Computed values

scalar-relativistic r2SCAN run on free pair of neutral iron and technetium atoms, sign convention: + for a positive Tc end, state: lowest found finished: dipole moment with the atoms 2 Å apart = 0.42 D
optB88-vdW//rev-vdW-DF2 run on MoOBr on Mo(111) (remark: the same calculation in rev-vdW-DF2 missed its lab check on binding energies) finished: ΔG of adsorption at 200 °C and a pressure of 10 Pa, harmonic adsorbate model = -5.39 eV, ΔG of adsorption at 300 °C and a pressure of 10 Pa, harmonic adsorbate model = -5.09 eV, ΔG of adsorption at 400 °C and a pressure of 10 Pa, harmonic adsorbate model = -4.80 eV
r2SCAN+rVV10 run on a-SiO2 (4.1 OH/nm²), band of the symmetric C-H stretch of CH3 bonded to N (2 modes per cell) at the reacting site after the step O-H* + O-Hf(NEtMe)3* → (O)2Hf(NEtMe)2* + HNEtMe (earlier: Hf(NEtMe)4 binds at O-H and loses NEtMe as HNEtMe), cell area 1.5 nm² (remark: one small patch, and a learned potential made the glass; the product may have lower forms) finished: average length of the stretching bonds = 1.100 angstrom, longitudinal Cartesian force constant between the bonded atoms = 28.0 eV/Å²
r2SCAN+rVV10 run on amorphous AlN, reaction Al-N + HCl → Al-Cl + H-N of one molecule with one Al-N bond, mean over 3 typical bonds (remark: this method missed its lab check on reaction energies; a learned potential made the glass; the search is unsure in glasses with a metal; at some sites the attacked bond doesn't fully break) finished: energy of the product minus that of the free molecule plus the empty glass = 2.43 eV
r2SCAN+rVV10 run on P21/c-phase Hf0.5Zr0.5O2 with 3.12% of the cation sites taken by Y and 1.56% of the anion sites taken by H, zero pressure, one Zr16Hf15YO63H SQS finished: mass per unit volume = 7.803 g/cc, effective frequency of the polar phonons = 352 cm⁻¹
r2SCAN+rVV10 run on P42/nmc tetragonal HfO2:(Sc,H), Sc on 3.12% of cation sites, H on 1.56% of anion sites, zero pressure, one Hf31ScO63H SQS (remark: not checked against measurements) finished: shortest lattice parameter of the pseudocubic cell = 5.045 angstrom, intermediate edge length of the pseudocubic cell = 5.045 angstrom, longest pseudocubic axis = 5.169 angstrom
r2SCAN+rVV10 run on one Al atom on free-standing monolayer 1H-WSe2 with one Se vacancy in the upper face, where it lands from below (remark: this method missed its lab check) finished: z − z_mid, with z_mid the mid-plane of the sheet = -3.48 angstrom
r2SCAN+rVV10 run on layered hexagonal phase of AlN with a chromium cation fraction of 8.33%, constrained to stay flat, zero pressure, one Al44Cr4N48 SQS (remark: not checked against measurements) finished: ΔE relative to wurtzite = 146.9 meV per formula unit
r2SCAN+rVV10 run on NiCl2(10-14), ligand transfer Cl* + HCOOH → HCOO* + HCl, which hands HCOO to a top Ni atom (originally bonded to 5 Cl), 1.44 nm² cell (remark: not checked against measurements) finished: adsorption energy before reaction (negative if bound) = -1.01 eV, reaction energy at infinite separation of both reactants and products = 0.37 eV, reaction energy from the separated reactants to the adsorbed products, before desorption = 0.06 eV, energy to desorb the gaseous product = 0.31 eV
LAK + defect scattering theory run on rhodium aluminide (Pm-3m), hydrogen displaced off-center from the rhodium lattice site (remark: not checked against measurements) finished: dρ_0/dc (c → 0) = 10.1 μΩ cm per at.%
detailed balance with unit sticking on optB88-vdW//rev-vdW-DF2 run on cyclo[C(CH3)CH2CH2CH2CH]* on Al/Sc-terminated Al3Sc(111) (remark: the same calculation in rev-vdW-DF2 missed its lab check on binding energies) finished: log10(k_des/s⁻¹) at 200 °C = 9.5, log10(k_des/s⁻¹) at 300 °C = 10.6, log10(k_des/s⁻¹) at 400 °C = 11.5
HSE06 ΔSCF on r2SCAN+rVV10 geometries run on pristine MgO(100), surface Mg atom (bonded to 4 O, and to 2 F of the adsorbate; 0.2 Å above the adsorbate-free surface's top heavy atom) beside reacted CF2 (split into CO (with O from the slab, on Mg) and 2 × F (on Mg)), 0.71 nm⁻² coverage (remark: its lab check passed, but had no case like this; other products may be lower) finished: Mg 2p3/2 BE shift from the substrate signal = 0.52 eV
ωB97M-V//ωB97X-D3(BJ) run on gas-phase reaction SiCl2(NCO)⁻ → SiCl(NCO)⁻ + Cl (remark: not checked against measurements) finished: E_diss at 0 K = 4.65 eV
HISS run on missing O atom near the interface of amorphous Al2O3 with amorphous In3GaZn2O8, 1.4 Å deep in the a-Al2O3 layer measured from interface 2, bonded to 3 Al (remark: one site in one model; shallow levels aren't counted; a nearby site is lower; a lower state of another sort isn't counted; includes a wider rearrangement of the stack; a lower structure may be missing) finished: equilibrium charge state over the entire bandgap of amorphous In3GaZn2O8 = 2 e
DFT-PBEsol run on silicon (001) (clean, 2x1 reconstruction), band of the symmetric Si-Cl stretch of Cl bonded to Si (one mode per cell) at the reacting site after the step SiH2Cl2(g) → SiHCl2* + H* (at neighbouring atoms of two dimers in one row (bare Ge and bare Ge)), cell area 2.4 nm² (remark: not checked against measurements; the product may have lower forms; rough, from few k-points) finished: sum of the two in-plane components of the infrared intensity per cell = 100 km/mol
r2SCAN+rVV10 run on amorphous Al2O3 surface with an OH density of 7.2 nm⁻², reaction O-[C4H12NSi]* + MoOCl4 → O-MoCl4(O[C4H12NSi])* at a full inhibitor layer of bis(dimethylamino)dimethylsilane (bound by SiMe2(NMe2)2 + H* → SiC4H12N* + C2H7N; 1.8 per nm²), 1.11 nm² supercell (remark: not checked against measurements; from a constrained structure, not a true saddle; one patch of a glass that a learned potential made; the slab has a lower form) finished: transition-state energy relative to the separated reactants = 0.76 eV, energy barrier with respect to the adsorbed state = 1.50 eV
r2SCAN+rVV10 run on amorphous InGaZnO4 surface with an OH density of 6.9 nm⁻², etch step *Ga + *OH + HBr(g) → *Ga-Br + H2O(g) (HBr turning OH into H2O, with its Br going to Ga), 1.16 nm² surface cell (remark: one patch of a glass that a learned potential made; the surface is metastable, as it has a lower form) finished: Ga-Br distance of the newly formed bond in the product = 2.29 angstrom
harmonic transition-state theory on rev-vdW-DF2 run on H-transfer step from adsorbed (CH3)3CNH2 to the Ru(0001) surface, (CH3)3CNH2* → CH3C(CH2)(CH3)NH2* + H* (remark: this method missed its lab check on barriers) finished: log10 k_f(200 °C) in s⁻¹ = 7.8, log10 k_f(300 °C) in s⁻¹ = 8.6, log10 k_f(400 °C) in s⁻¹ = 9.2, lg(k_rev/s⁻¹) at 300 °C, site-normalised, unit coverages = 5.7, log10 of the reactive sticking coefficient at 300 °C = 0.0
harmonic transition-state theory on RPBE//rev-vdW-DF2 run on Ta(CH3)2Cl* → Ta(CH3)2* + Cl* on the Si-terminated TaSi2(10-12) surface (remark: the surface itself rearranges) finished: log10 k_f(200 °C) in s⁻¹ = 7.8, log10 k_f(300 °C) in s⁻¹ = 8.8, log10 k_f(400 °C) in s⁻¹ = 9.5
r2SCAN + a Boltzmann size-effect model run on MgAg2Zn (Fm-3m), (001) top surface, current along [110], single crystal with fully diffuse surfaces (remark: not checked against measurements; its bulk resistivity comes from a calculation that missed its lab check) finished: electrical resistivity as a 5 nm thin film at 295 K = 13.3 μΩ-cm, electrical resistivity as a 10 nm thin film at 295 K = 9.31 μΩ-cm, electrical resistivity as a 20 nm thin film at 295 K = 7.05 μΩ-cm
B2GP-PLYP-D3(BJ)//ωB97X-D3(BJ) run on gas-phase dissociative ionization e⁻ + GeCl(OEt) → GeCl⁺ + OEt + 2 e⁻ (remark: not checked against measurements; a structure keeps a stray imaginary mode) finished: thermodynamic threshold (T = 0 K) = 11.34 eV
DFT-r2SCAN run on silicon atom replacing aluminum at the Σ3 [1-10](112) symmetric tilt grain boundary in IrAl of CsCl type, replacing the most tightly squeezed aluminum atom, one solute atom for every 0.88 nm² (remark: not checked against measurements) finished: segregation energy relative to a substitutional site in bulk IrAl (negative = favorable segregation) = -0.33 eV
ωB97X-D3(BJ) run on gaseous As(OH), name: hydroxoarsenic finished: distance between As and O = 1.781 angstrom
CCSD(T)//ωB97X-D3(BJ) run on gas-phase dissociation AsCl2(NEtMe) → AsCl2 + NEtMe (remark: not checked against measurements) finished: bond cleavage energy at 0 K = 2.64 eV
DFT-r2SCAN run on amorphous multicomponent oxide with In, Ga and Zn cations in a mole ratio of 1:3:6, In atom (bonded to 5 O; 2.67 Å from the defect) at an O vacancy holding two H (charge +2; as one H on metal and a hydroxyl; the missing O was bonded to 1 Ga and 3 Zn; nearest metals Ga at 1.8 Å, Zn at 2.1 Å, Zn at 2.3 Å, Zn at 2.8 Å and Zn at 3.3 Å) (remark: such values missed their lab check, which had only other elements; a learned potential made the glass; the structure isn't a minimum in HSE06) finished: ¹¹⁵In quadrupolar coupling constant C_Q = 184 MHz, η_Q = 0.09
DFT-HSE06 run on diamond (carbon), substitutional Na, ground-state configuration in each charge state (remark: the spin is unsure; a doubtful electronic state) finished: formation enthalpy change ΔH_f of the defect (q = +1, E_F = E_VBM) at -1.5% hydrostatic volumetric strain = 462 meV, formation enthalpy change ΔH_f of the defect (q = +1, E_F = E_VBM) at +1.5% hydrostatic volumetric strain = -456 meV, formation energy shift for q = +1 at E_F = E_V under -2% in-plane biaxial strain on (001), energetically preferred orientation = 1149 meV, formation energy shift for q = +1 at E_F = E_V under +2% in-plane biaxial strain on (001), energetically preferred orientation = -846 meV, change in defect formation energy at -1% strain under uniaxial stress along [110] for charge state +1, most favorable orientation, Fermi level at the VBM = 296 meV, change in defect formation energy at +1% strain under uniaxial stress along [110] for charge state +1, most favorable orientation, Fermi level at the VBM = -214 meV
DLPNO-CCSD(T)/CBS//B3LYP-D4 plus ωB97M-V/SMD solvation run on the aqueous cleavage of the Zr-N bond of Zr(OH)3-NH2 (a cluster model of the oxidised surface of a nitride of Zr) by OH⁻, 3 further explicit waters, etchant at 1 mol/L, hydrolysis (remark: this method missed its lab check; includes the metal's uptake of water; the metal may hold too few waters) finished: ΔG(separated reactants → reactant complex) at 25 °C = -111.4 kJ/mol, Gibbs energy of the activated complex for zirconium–nitrogen bond rupture minus that of the isolated reactants at 25 °C = -67.4 kJ/mol, ΔG_PC relative to isolated reactants (T = 25 °C) = -97.9 kJ/mol
collision-limit rate theory on ωB97M-V//ωB97X-D3(BJ) run on metathesis reaction Al(CH3)2Cl + Zn(C2H5)2 → Al(C2H5)(CH3)Cl + Zn(C2H5)(CH3) in the gas phase (remark: not checked against measurements; no saddle was found, and the real rate may be far lower) finished: log10 of an upper limit on the reaction probability per collision at 100 °C in the high-pressure limit = -0.1, log10 of an upper limit on the reaction probability per collision at 200 °C in the high-pressure limit = -0.1, log10 of an upper limit on the reaction probability per collision at 300 °C in the high-pressure limit = -0.1, log10 of an upper limit on the reaction probability per collision at 400 °C in the high-pressure limit = -0.1
r2SCAN molecular dynamics run on Cl:Si0.5Ge0.5(100)-2×1 with one terminal Cl on each of the two atoms of every dimer, one impact of a neutral 50 eV Ar atom, incident along the normal, aimed at a point 0.1 Å from the middle of the widest gap between the top atoms, on a line that passes 1.85 Å from Ge 1.2 Å below the top and 0.23 Å from Ge 2.5 Å below the top, slab at 0 K, depths below the host's highest atom, negative above it (remark: one trajectory, not a mean) finished: instantaneous slab kinetic energy (t = 243.6 fs) = 4.33 eV
RPBE run on Mn substituting for Al at the coincidence interface of RuAl(110) with Ti-terminated TiN(111), one solute atom per 1.64 nm², matched at 13:21 surface cells, rotated by 11.3°, TiN strained by 1.7% and -1.2% (remark: the same calculation in r2SCAN missed its lab check; an idealized interface, with no sites tried inside the TiN; the conductor would break within itself first) finished: effect of solute on work of separation, per solute atom, Rice-Wang (positive = cohesion-enhancing, negative = embrittling), RuAl-side fracture surface carrying the solute = -0.05 eV
DFT-r2SCAN run on copper (Fm-3m), substitutional Al-S pair (both on Cu sites), 108-site supercell, pair separation 3.72 Å, lattice-site separation 3.57 Å, 4 common host neighbors (remark: this method missed its lab check on indium's pairs in Cu and Ag) finished: binding energy of the complex (positive if association is favoured) = -0.024 eV
LC-ωPBE-D3(BJ)/SMD//B3LYP-D4 with no outer waters run on [Co(H2O)6]²⁺ + CH3S⁻ = [Co(CH3S)(H2O)5]⁺ + H2O (aqueous), ligand, in any protonation state: methanethiolate (remark: the same calculation in ωB97M-V/SMD missed its lab check; the method's mean absolute error on like measurements is 8.8 log units) finished: binding constant expressed as log10 K at 25 °C = 15.6